formula & system & functional & remark & result \\
\hline
surface reaction CH2CH(CH2)O(ads) + O(ads) → CH2CH(CH)O(ads) + OH(ads) on Rh(211) & - & RPBE//rev-vdW-DF2 & not checked against measurements & reaction energy at infinite separation of the adsorbed species -0.15 eV \\
bare Ru(0001) surface & reaction RuCp2 → C10H9Ru* + H* (by C-H scission; RuCp2 = bis(cyclopentadienyl)ruthenium) at a full inhibitor layer of bis(dimethylamino)dimethylsilane (bound by SiMe2(NMe2)2 → SiC6H17N2* + ½ H2; 1.9 per nm²), less one molecule per cell,, 1.57 nm² periodic slab model & optB88-vdW//r²SCAN+rVV10 & not checked against measurements & reaction energy to the adsorbed products, relative to the separated reactants -1.41 eV \\
C–C scission C2(a) → 2 C(a) on the Mo(321) slab & - & optB88-vdW//rev-vdW-DF2 & not checked against measurements & reaction energy at infinite separation of the adsorbed species 0.32 eV \\
I transfer from adsorbed Al(acac)I to the Al/Rh-terminated RhAl(110) surface to leave adsorbed Al(acac) & acac: acetylacetonate & RPBE//rev-vdW-DF2 & this method puts whole depositions too far uphill; a pose with a barely broken bond is lower & reaction energy at infinite separation of the adsorbed species -0.49 eV \\
Ti(NH3)F* → Ti(NH3)* + F* on N/Ti-terminated TiN(100) & - & rev-vdW-DF2 & this method puts whole depositions too far uphill & reaction energy at infinite separation of the adsorbed species 1.16 eV \\
(2×1)-reconstructed Si0.5Ge0.5(100) surface with each dimer atom terminated by one hydrogen atom & etch step (*Ge)Si(OH)3 + H2O(g) → *GeH + Si(OH)4(g) (H2O breaking the last Si-Ge back bond; once the site has reacted with 2 H2O), Si center with bond distances of 1.63, 1.64 and 1.64 Å to O and 2.39 Å to Ge before reaction, 2.39 Å bond cleaved, 1.22 nm² simulation cell & HSE06-D3(BJ)//r²SCAN+rVV10 & not checked against measurements; may include the relief of strain in an etched pit; one random arrangement of the alloy & overall reaction energy (isolated reactants to isolated products) -0.70 eV; energy of reaction from infinitely separated reactants to surface-bound products prior to desorption -1.16 eV; E_des of the gaseous product 0.46 eV \\
SiClCH3* → SiCH3* + Cl* on Ni/Si-terminated NiSi(111) & - & RPBE//rev-vdW-DF2 & not checked against measurements & reaction energy at infinite separation of the adsorbed species -0.78 eV \\
amorphous SiO2 surface bearing 4.1 OH groups per nm² & reaction [C4H7O2]* + Hf(NMe2)4 → NMe2* + [C4H7O2]Hf(NMe2)3 (Hf(NMe2)4 = tetrakis(dimethylamido)hafnium) at a full inhibitor layer of butanoic acid (bound by nPrCOOH + OH* → C4H7O2* + H2O; 3.4 per nm²), 1.45 nm² periodic slab model & HSE06-D3(BJ)//r²SCAN+rVV10 & not checked against measurements; one patch of a glass that a learned potential made; the slab has a lower form & reaction energy to the adsorbed products, relative to the separated reactants -1.68 eV \\
the reaction SiH3CH3* → SiH2CH3* + H* on Si-terminated HfSi(210) (axes b < c < a) & - & RPBE//rev-vdW-DF2 & not checked against measurements & reaction energy at infinite separation of the adsorbed species -0.06 eV \\
Co(CH2CHCH2)(CO)2* → Co(CH2CHCH2)(CO)* + CO* on Co(0001) & - & rev-vdW-DF2 & this method puts whole depositions too far uphill & reaction energy at infinite separation of the adsorbed species 0.00 eV \\
surface reaction HCN* → CH* + N* on the Si-terminated IrSi(011) surface (axes b < a < c) & - & r²SCAN+rVV10//rev-vdW-DF2 & not checked against measurements & reaction energy at infinite separation of the adsorbed species 1.64 eV \\
amorphous Al2O3 surface bearing 7.2 OH groups per nm² & reaction O-H* + MoCl5 → O-MoCl4* + HCl at a full inhibitor layer of methanesulfonic acid (bound by MeSO3H + OH* → CH3SO3* + H2O; 3.6 per nm²), 1.11 nm² periodic slab model & optB88-vdW//r²SCAN+rVV10 & not checked against measurements; a surface atom is drawn up, over an unknown barrier; one patch of a glass that a learned potential made; other bonds change too; the slab has a lower form & reaction energy to the adsorbed products, relative to the separated reactants -0.22 eV; overall reaction energy, separated reactants to separated products -0.83 eV \\
amorphous Si3N4 with 4.3 NH2 and 4.3 NH per nm² & reaction butanal → C4H8O* (in which the surface's Si-N bond parts), 1.16 nm² cell & HSE06-D3(BJ)//r²SCAN+rVV10 & not checked against measurements; its edge-sharing tetrahedra may be unusually reactive; one patch of a glass that a learned potential made; the slab has a lower form & reaction energy to the adsorbed products, relative to the separated reactants -1.66 eV \\
surface decomposition of CH2N* to HCN* + H* on the Si termination of tetragonal-phase WSi2(112) & - & rev-vdW-DF2 & not checked against measurements; the surface itself rearranges & reaction energy at infinite separation of the adsorbed species 0.19 eV \\
CH3C(CH2)OH(a) → CH3C(CH)OH(a) + H(a) on the Ir(211) facet & - & RPBE//rev-vdW-DF2 & not checked against measurements & reaction energy at infinite separation of the adsorbed species -0.50 eV \\
SiHCH2CHCH2* → SiCH2CHCH2* + H* on Co/Si-terminated CoSi2(110) & - & r²SCAN+rVV10//rev-vdW-DF2 & not checked against measurements; the surface itself rearranges & reaction energy at infinite separation of the adsorbed species -0.01 eV \\